First-principles data

Within r2SCAN+rVV10//rev-vdW-DF2, the loss of one O atom from adsorbed HCOOH to the Rh(111) surface, leaving CHOH* and O*, at a chlorine precoverage of 6.0 atoms per nm² (periodic surface cell of 1.01 square nanometres) (remark: the same calculation in rev-vdW-DF2 missed its lab check on clean surfaces' barriers; the slab's lower magnetic state isn't used) is found to have a reaction barrier measured from the adsorbed reactant of 1.71 eV, a reverse activation barrier from the separately adsorbed products of 0.87 eV, an E_TS relative to the gas-phase reactant of 0.78 eV and a transition-state destabilization relative to the clean surface, both energies referenced to the gas (positive = less stable) of 0.67 eV.